A neutral Mn-on-Ge antisite in YMnGeO5 (P-1) (32-atom cell) was studied in GGA-PBEsol, where its net spin magnetic moment per cell equals 5 μB and its largest local magnetic moment (spin contribution) equals 3.237 μB.
Within r²SCAN, Bi$_\text{Ge}$ in rhombohedral Ge$_{3}$Si$_{3}$N$_{8}$ (R3) (site fraction 1/6) is found to have a net spin magnetic moment per cell of 0.999 μB and a largest local magnetic moment (spin contribution) of 0.229 μB.
Within r²SCAN, Cu$_\text{Zn}$ (site 2 of 7) in triclinic MgZn$_{7}$S$_{4}$Se$_{4}$ (P1) (site fraction 1/14) (remark: doubtful) is found to have a net spin magnetic moment per cell of 0.308 μB and a largest local magnetic moment (spin contribution) of 0.114 μB.
Si$_\text{N}$ (site 3 of 4) in monoclinic Sr$_{2}$NbN$_{3}$ (C2/c) (site fraction 1/12) was studied in rev-vdW-DF2, where its net spin magnetic moment per cell equals 1.004 μB and its largest local magnetic moment (spin contribution) equals 0.189 μB.
Vac$_\text{K}^{×}$ (site 2 of 2) in orthorhombic K$_{4}$Cu$_{2}$AsSb (Amm2) (32-atom simulation cell) was studied in vdW-DF-C09 (remark: doubtful), where its net spin magnetic moment per cell equals 0.005 μB and its largest local magnetic moment (spin contribution) equals 0.001 μB.
Within optB88-vdW, Nb$_\text{Mg}$ (site 2 of 2) in trigonal Mg$_{2}$SiO$_{4}$ (P$\bar{3}$m1) (site fraction 1/12) is found to have a net spin magnetic moment per cell of 3.001 μB and a largest local magnetic moment (spin contribution) of 2.055 μB.
Within optB86b-vdW, a neutral Ge vacancy in GeSi2 (P63/mmc) (36-atom cell) (remark: doubtful: the moment doesn't fit the electron count, so bands are partly filled on this k-mesh) is found to have a net spin magnetic moment per cell of 0.651 μB and a largest local magnetic moment (spin contribution) of 0.129 μB.
Within HSE12, Se$_\text{P}$ (site 1 of 3) in trigonal Al$_{2}$B$_{6}$N$_{5}$P$_{3}$ (P3m1) (with 8.33% selenium) (remark: doubtful) is found to have a net spin magnetic moment per cell of 0.000 μB and a largest local magnetic moment (spin contribution) of 0.001 μB.
Sn$_\text{Bi}$ in rhombohedral Bi$_{2}$Se$_{3}$ (R$\bar{3}$c) (site fraction 1/12) was studied in TM (remark: doubtful: the moment doesn't fit the electron count, so bands are partly filled on this k-mesh), where its net spin magnetic moment per cell equals 0.556 μB and its largest local magnetic moment (spin contribution) equals 0.102 μB.
Bi$_\text{Sn}$ in orthorhombic ScAgSnS$_{4}$ (Imma) (site fraction 1/4) was studied in r²SCAN (remark: doubtful: the moment doesn't fit the electron count, so bands are partly filled on this k-mesh), where its net spin magnetic moment per cell equals 0.532 μB and its largest local magnetic moment (spin contribution) equals 0.060 μB.
Ge$_\text{In}$ (next to 3 P and 1 Sb) in trigonal In$_{4}$P$_{2}$AsSb (P3m1) (site fraction 1/16) was studied in LDA (remark: doubtful), where its net spin magnetic moment per cell equals 0.434 μB and its largest local magnetic moment (spin contribution) equals 0.053 μB.
Within r²SCAN+D3(BJ)-ATM, Va$_\text{In}^{×}$ (site 1 of 2) in triclinic ZnIn$_{2}$VO$_{6}$ (P1) (30-atom simulation cell) is found to have a net spin magnetic moment per cell of 0.000 μB and a largest local magnetic moment (spin contribution) of 0.000 μB.